K3Ag3Ta2S8 (C2/c) | r2SCAN+rVV10 shifted to the HSE06 gap | direct absorption edge (α = 1 μm⁻¹) 3.39 eV | calculated onset–gap separation (E_onset − E_gap) 0.18 eV | direct absorption edge (α = 10 μm⁻¹) 3.64 eV | direct contribution to the absorption coefficient at 589 nm 0.00 per μm | maximum theoretical PV efficiency for a 0.5-micrometer-thick absorber (direct absorption only) 1.9 %